Simulation summary

Within rev-vdW-DF2//r²SCAN+rVV10, the reaction Ge-O-H* + SiH3(NiPr2) → Ge-O-SiH3* + HNiPr2 (next cycle's ligand exchange; following O-H* + GeCl4 → O-GeCl3* + HCl and then O-GeCl3* + H2O → O-GeCl2(OH)* + HCl and then O-GeCl2(OH)* + H2O → O-GeCl(OH)2* + HCl and then O-GeCl(OH)2* + H2O → O-Ge(OH)3* + HCl; the grafted Ge is bonded to one O of the surface) on (101) surface of α-cristobalite SiO2 with 4.9 Q³ silanols per nm² (computational cell spanning 1.63 nm^2) (remark: r2SCAN+rVV10 missed its lab check on barriers; a higher saddle may lie on the way; the saddle covers only a later part of the step) is found to have an activation barrier from the start of the path of 0.26 eV, an E(TS) − E(separated reactants) of -0.66 eV and an overall ΔE‡ including the desorption step (greatest rise from any state to any that follows it) of 0.62 eV.